Simulation summary

F at the Σ3 (112)[1-10] symmetric tilt grain boundary in fcc Rh, one solute atom per 0.71 nm² / r2SCAN (remark: only its sign was checked against measurements) / change in ideal work of separation per segregant atom, Rice-Wang thermodynamic model, segregant at its most favourable site on either fracture surface (negative if embrittling) -3.21 eV / areal change in separation energy caused by the solute, for the most favorable site on either fracture surface -0.73 J/m^2
copper solute at the Σ9 (114)[1-10] coincidence-site-lattice symmetric tilt boundary in bcc molybdenum, one solute atom per 0.84 nm² / PBEsol (remark: only its sign in r2SCAN was checked against measurements) / change in ideal work of separation per segregant atom, Rice-Wang thermodynamic model, segregant at its most favourable site on either fracture surface (negative if embrittling) -0.60 eV
P at the coincidence interface of Cu(111) with Si-terminated 3C-SiC(111), one solute atom per 0.72 nm², matched at 13:9 surface cells, rotated by 13.9°, SiC strained by -1.4% and -1.4% / PBEsol (remark: the same calculation in r2SCAN missed its lab check; an idealized interface, with no sites tried inside the SiC; the conductor would break within itself first) / effect of solute on work of separation, per solute atom, Rice-Wang (positive = cohesion-enhancing, negative = embrittling), Cu-side fracture surface carrying the solute -0.10 eV
Co at the Mo(110)/β-Si₃N₄(0001) coincidence interface, one solute atom per 1.05 nm², matched at 15:2 surface cells, rotated by 19.5°, Si3N4 strained by 3.6% and 1.5% / r2SCAN (remark: this method missed its lab check; an idealized interface, with no sites tried inside the Si3N4; includes a transfer of charge that parted faces wouldn't have) / change in Griffith work of interfacial separation per solute atom (Rice-Wang, negative if embrittling), solute on the Si₃N₄ fracture surface 0.16 eV / change in Griffith work of interfacial separation due to the solute, per unit area, solute on the Si₃N₄ free surface after cleavage 0.02 J/m^2
Cl solute at the (10-13)[1-210] symmetrical tilt grain boundary in hcp Ru, one solute atom per 0.67 nm² / PBEsol (remark: only its sign in r2SCAN was checked against measurements) / change in ideal work of separation per segregant atom, Rice-Wang thermodynamic model, segregant at its most favourable site on either fracture surface (negative if embrittling) -4.93 eV
fcc Ir Σ3(111)[1-10] symmetrical tilt grain boundary with Al solute, one solute atom per 0.77 nm² / PBEsol (remark: only its sign in r2SCAN was checked against measurements) / change in ideal work of separation per segregant atom, Rice-Wang thermodynamic model, segregant at its most favourable site on either fracture surface (negative if embrittling) -0.12 eV
Cu segregated at the Σ5 (210)[001] symmetric tilt grain boundary in fcc Al, one solute atom per 0.89 nm² / PBEsol (remark: only its sign in r2SCAN was checked against measurements) / change in ideal work of separation per segregant atom, Rice-Wang thermodynamic model, segregant at its most favourable site on either fracture surface (negative if embrittling) 0.43 eV
O at the fcc Cu Σ9 (221)[1-10] symmetric tilt GB, one solute atom per 0.77 nm² / RPBE (remark: only its sign in r2SCAN was checked against measurements) / Rice-Wang ΔW_sep per solute, no solute migration to a better surface site after cleavage (< 0 embrittling) -1.01 eV
C impurity at the coincidence-matched Ir(111)/Ta(110) (bcc) heterointerface, one solute atom per 0.77 nm², matched at 6:5 surface cells, rotated by 19.5°, Ta strained by 0.8% and -1.3% / RPBE (remark: the same calculation in r2SCAN missed its lab check; an idealized interface, with no sites tried inside the Ta; the conductor would break within itself first) / effect of solute on work of separation, per solute atom, Rice-Wang (positive = cohesion-enhancing, negative = embrittling), Ir-side fracture surface carrying the solute 0.23 eV
Cu at the Ru(0001)/Ta-terminated WC-type TaN(0001) coincidence interface, one solute atom per 1.01 nm², matched at 16:13 surface cells, rotated by 13.9°, TaN strained by 2.2% and 2.2% / PBEsol (remark: the same calculation in r2SCAN missed its lab check; an idealized interface, with no sites tried inside the TaN; the conductor would break within itself first) / effect of solute on work of separation, per solute atom, Rice-Wang (positive = cohesion-enhancing, negative = embrittling), Ru-side fracture surface carrying the solute -0.12 eV
interstitial F at the coincidence interface of Al-terminated θ-CuAl2(001) with TiN(001), one solute atom per 0.72 nm², matched at 1:4 surface cells, rotated by 0°, TiN strained by 0.3% and 0.3% / RPBE (remark: the same calculation in r2SCAN missed its lab check; an idealized interface, with no sites tried inside the TiN) / change in Griffith work of interfacial separation per solute atom (Rice-Wang, negative if embrittling), solute on the TiN fracture surface -0.62 eV
Ru substituting for Si at the (110) twin boundary in MnP-type NiSi, one solute atom per 0.68 nm² / PBEsol (remark: not checked against measurements; a lower, rearranged form isn't counted; the fracture surfaces are metastable) / change in ideal work of separation per segregant atom, Rice-Wang thermodynamic model, segregant at its most favourable site on either fracture surface (negative if embrittling) -0.89 eV